First-principles data

- B-substituted GaN in the layered hexagonal phase, kept flat, with B at 4.17% cation-site occupancy, clamped to the wurtzite phase's (0001) plane at +1% biaxial strain, one quasi-random Ga46B2N48 cell: DFT-LDA (remark: not checked against measurements) energy relative to the wz film 501.8 meV per formula unit
- AlN(0001) with θ(NH$_2$) = 0.75 and θ(NH$_3$) = 0.25 per top-layer Al atom, dichlorobis(cyclopentadienyl)hafnium adsorbed, 1.00 nm² cell, gas at 10 Pa: transition-state theory on r²SCAN+rVV10 (remark: not checked against measurements; the polar slab has an unscreened field) log10 of the equilibrium fractional coverage by the intact molecule at 250 °C, ignoring reactions -7.3
- fluorinated α-Al2O3(0001), with 10.2 F per nm², reaction Al* + F* + H(Me2amd)(g) → Al(Me2amd)* + HF(g) (Me2amd = N,N'-dimethylacetamidinate) at a top Al atom (originally bonded to 3 F and 3 O), in a rebuilt form of the surface, 1.37 nm² cell: ωB97M-V//r²SCAN+rVV10 (remark: not checked against measurements; the starting site has a lower form; the surface has many rebuilt forms, and lower ones may exist) ΔE$_{rxn}$ for the ligand-uptake step -1.30 eV
- the reaction SiFI2* → SiI2* + F* on Si-terminated C54-TiSi2(111): RPBE//rev-vdW-DF2 (remark: not checked against measurements) ΔE of reaction with adsorbates at infinite separation 0.14 eV
- C$_2$H$_5$* fragmentation step giving CH$_3$* + CH$_2$* on an Mo(110) slab: optB88-vdW//rev-vdW-DF2 (remark: not checked against measurements) ΔE of reaction with adsorbates at infinite separation -0.35 eV
- amorphous In-Ga-Zn-O (In:Ga:Zn = 3:1:2), O atom (bonded to 3 In; 3.48 Å from the defect) at interstitial H (charge +1; as a hydroxyl; nearest metals Zn at 2.3 Å, Zn at 2.3 Å, In at 2.6 Å, In at 2.9 Å and In at 3.0 Å): HSE06 on r²SCAN geometries (remark: such values missed their lab check; a learned potential made the glass) electric quadrupole coupling constant C_Q of the O-17 nucleus 4.73 MHz
- 4H-SiC [P63mc], vacancy of Si, 4H polytype, charge -1, spin 3/2, on the hexagonal site of Si, about C3v symmetry, nucleus: C with 4 Si at 1.88 to 1.91 Å, 2.96 Å from the atom with the most spin, mean of 3 alike: r²SCAN on HSE06 geometries (remark: in a test radical the isotropic part was over 25% off the all-electron value) ¹³C isotropic hyperfine parameter a$_{iso}$ 5.90 MHz, dipolar part of the ¹³C hyperfine interaction, (A∥ − A$_{iso}$)/2 1.21 MHz
- F interstitial in low-density amorphous InGaZnO$_4$ (4.75 g/cm³), at a site where it rests at charge -1 as a fluoride ion, with F bonded to In at 2.26 Å, In at 2.28 Å, Fermi level at the conduction band minimum, against ½F2: HSE06 (relaxed in HSE06) (remark: a learned potential made the glass; not checked against measurements; one site in one model) defect formation energy, q = -1 -3.48 eV
- a-SiO$_2$ (4.1 OH/nm²), reaction [C6H4N3]* + Mo(CO)6 → [C6H4N3]Mo(CO)5* + CO at a full inhibitor layer of benzotriazole (bound by benzotriazole + OH* → C6H4N3* + H2O; 2.1 per nm²), less one molecule per cell,, 1.45 nm² cell: r²SCAN+rVV10 (remark: not checked against measurements; one patch of a glass that a learned potential made; the reference layer relaxed to a lower form; the slab has a lower form) reaction energy to the adsorbed products, relative to the separated reactants 0.26 eV, net reaction energy with reactants and products at infinite separation 0.48 eV
- polar orthorhombic (Pca21) HfO2 with Ce on 6.25% of the cation sites, (111) film at 0% biaxial strain, one quasi-random Hf30Ce2O64 cell, uniform polarization reversal with oxygen crossing the cation planes, through Pbcm: DFT (PBEsol) (remark: the same calculation in r2SCAN+rVV10 missed its lab check; real films switch at far lower fields) ideal coercive field from the steepest point of the switching energy profile, forward 17.9 MV/cm, intrinsic coercive field for backward switching, from the steepest slope of the energy path 18.0 MV/cm
- W(CO)6 adsorbed on bare Si(100), with buckled dimers (p(2×2)), coverage 0.85 per nm², reacted: split into WC5O5 (on Si) and CO (on Si), 1 W-C bond opened: r²SCAN+rVV10 (remark: this method missed its lab check; other products may be lower) reaction energy for chemisorption from the gas, with reaction at the surface (negative = exothermic) -1.84 eV
- aqueous cleavage of the Si-C bond of Si(OH)3-CH2OH (a cluster model of a low-k film, as made or after a plasma) by HF2⁻, 3 further explicit waters, etchant at 1 mol/L, associative path: ωB97M-V/SMD//B3LYP-D4 (remark: this method missed its lab check; B3LYP-D4 and ωB97M-V disagree, so the saddle may be misplaced) Gibbs energy of activation at 25 °C taken as the largest increase from the reactants or any preceding minimum 134.0 kJ/mol, log10(k$_{Eyring}$/s⁻¹) per bond at 25 °C with 1 mol/L etchant -10.7, Eyring log(k$_2$/M⁻¹ s⁻¹) per bond at 25 °C and infinite dilution -10.7
- splitting of the silicon–nitrogen bond of SiF$_2$-NH in the SiF$_2$NH(SiH$_2$NH)$_2$ ring, a molecular model of silicon nitride, on reaction with HF$_2$⁻ in water, 3 further explicit waters, etchant at 1 mol/L, associative path: ωB97M-V/SMD//B3LYP-D4 (remark: this method missed its lab check) relative electronic energy of the product complex (separated reactants set to zero) -167.6 kJ/mol
- MoSi2-type ZnTi$_2$: rev-vdW-DF2 maximum phonon frequency without LO-TO splitting 292 cm⁻¹, zero-point vibrational energy 0.033 eV atom⁻¹, phonon entropy at 298 K per mole of formula units 96.2 J/(mol K)
- the aqueous cleavage of the Si-O bond of Si(OH)3-OSiH3 (a cluster model of SiO2) by water (helped by H2PO4⁻), 3 further explicit waters, etchant at 1 mol/L, associative path: LC-ωPBE-D3(BJ)/SMD//B3LYP-D4 (remark: this method missed its lab check) ΔG$_{PC}$ relative to isolated reactants (T = 25 °C) 25.0 kJ/mol
- otherwise H-covered Ge(001)-2×1, with one B atom as the first atom's partner in its dimer, reaction Cl* + H* → HCl(g) (recombinative desorption) at neighbouring atoms of two dimers in one row (Ge-Cl and Ge-H), no H on B, 2.56 nm² cell: rev-vdW-DF2//r²SCAN+rVV10 (remark: r2SCAN+rVV10 missed its lab check on barriers; no saddle was found) forward activation energy 1.77 eV